{"formula": "rock-salt lanthanum monoarsenide", "xc": "DFT (PBEsol)", "mean linear thermal expansion coefficient at room temperature (full QHA, PBEsol) [×10⁻⁶ K⁻¹]": 10.0, "fraction of the positive expansion contribution compensated by NTE modes (mode Grüneisen parameter γ_i < 0) at room temperature, calculated with PBEsol [%]": 1}
{"formula": "K6 Pd1 Te2", "sg": "P6̄", "xc": "hybrid DFT (HSE06)", "computed minimum direct band gap [eV]": 1.35}
{"formula": "Ge1 Na1 P1", "sg": "P6₃mc", "xc": "DFT (PBE)", "mean atomic volume [Å3/atom]": 22.6}
{"formula": "LuMnRh2", "sg": "Fm-3m", "xc": "a learned potential, at 300 K with vibrations, on a structure that the potential relaxed and DFT didn't", "volume at room temperature from a machine-learned potential including vibrational effects [Å3/atom]": 16.29}
{"formula": "cubic gallium(III) antimonide", "xc": "r²SCAN+rVV10", "lowest Γ-point optical vibrational wavenumber [1/cm]": 227, "highest Γ-point phonon frequency including LO–TO splitting [1/cm]": 235, "mean polar phonon frequency [1/cm]": 227}
{"formula": "SrO2", "sg": "C2/c", "xc": "DFT (r2SCAN)", "formation energy per atom [eV atom⁻¹]": -2.11, "experiment": "SrO2 (I4/mmm): formation enthalpy = -633.4 kJ/mol (298 K)"}
{"formula": "C1 Tc3", "sg": "P6₃/mmc", "xc": "DFT (r2SCAN)", "magnetic moment per atom [μB per atom]": 0.00}
{"formula": "Hg1 Mo1 Ti2", "sg": "Fm3̄m", "xc": "r²SCAN+rVV10", "formation energy per atom [eV atom⁻¹]": -0.08}
{"formula": "CaPbTi2O6", "sg": "Amm2", "xc": "DFT (r2SCAN)", "mean atomic volume [Å3/atom]": 12.7}
{"formula": "Al1 Fe2 Si1", "sg": "Fm3̄m", "xc": "r²SCAN, from the optical spectrum", "plasma frequency of the Drude term [eV]": 5.32}
{"formula": "Al1 Ca2 Ge2", "sg": "P4/mbm", "xc": "isotropic Eliashberg theory in PBEsol", "T_c (isotropic Migdal–Eliashberg) [K]": 6.6}
{"formula": "NaVO₃ (sodium vanadium trioxide)", "sg": "Cm", "xc": "at 0 K, r²SCAN", "largest linear electro-optic coefficient at constant strain [pm/V]": 52.82, "largest n³r at constant strain [pm/V]": 666.9, "clamped n³r/ε in the optimal direction (ε parallel to the applied field) [pm/V]": 30.62}
{"formula": "Ag1 Fe1 Se2", "sg": "Pmc2₁", "xc": "DFT (r2SCAN)", "electron density-of-states effective mass [m_0]": 6.57, "lightest principal electron mass [m_0]": 1.47, "largest principal value of the conduction-band effective mass tensor [m_0]": 16.45, "energy separation to the next conduction band at the CBM [eV]": 0.00, "density of states effective mass of holes m_dh [m_0]": 1.06, "m_h* along the lightest direction [m_0]": 0.63}
{"formula": "C2 Ir1 Y1", "sg": "Amm2", "xc": "isotropic Eliashberg theory in PBEsol", "T_c (isotropic Migdal–Eliashberg) [K]": 0.4}
{"formula": "Ac2 Cu3 Na1 O6", "sg": "C2/m", "xc": "r²SCAN+rVV10", "minimum principal-axis plasma energy ħω_p,min [eV]": 0.25, "solar absorptance of a flat surface [%]": 60, "Q_LSP (−ε′/ε″) at 633 nm": 0.00, "reflectivity at 633 nm [%]": 14, "visible light transmittance of a film 10 nm thick [%]": 89, "reflectivity difference ΔR between polarisations at λ = 633 nm [points]": 5}
{"formula": "Ca2WO5", "sg": "Pna21", "xc": "DFT (r2SCAN)", "clamped-ion dielectric permittivity ε(∞)": 4.09, "lowest Γ-point optical vibrational wavenumber [1/cm]": 52, "highest Γ-point phonon frequency including LO–TO splitting [1/cm]": 880, "mean polar phonon frequency [1/cm]": 135}